Simulation summary

| Formula | Space group | Method | Re ε_r at 633 nm wavelength | Imaginary part of the dielectric constant at a wavelength of 633 nm |
|---|---|---|---|---|
| Ti2TaSn | Cmcm, No. 63 | r2SCAN | 2.6 | 20 |
| Ca4YIn5 | P4/mmm, No. 123 | r2SCAN | -6.1 | 20 |
| Pd6GaTe | P4/mmm, No. 123 | r2SCAN | -7.0 | 34 |
| ScRuIrSn | F-43m | r2SCAN | 8.9 | 25 |
| Ag2Te | P212121, No. 19 | r2SCAN | 18 | 17 |
| Fe3Co | P2/m, No. 10 | r2SCAN | -2.5 | 19 |
| Ca2Au7Ga2 | C2/m, No. 12 | r2SCAN | -12 | 12 |
| LaMg5In7 | Imm2, No. 44 | r2SCAN | -20 | 29 |
| MgAg2Zn | Fm-3m, No. 225 | r2SCAN | -11 | 2.4 |
| RuCuAl | Cmmm | r2SCAN | -0.15 | 24 |
| Ni5Zn2Sb | I4/mmm, No. 139 | r2SCAN | -8.1 | 16 |
| Rh4Ge3P | Pm, No. 6 | r2SCAN | 15 | 21 |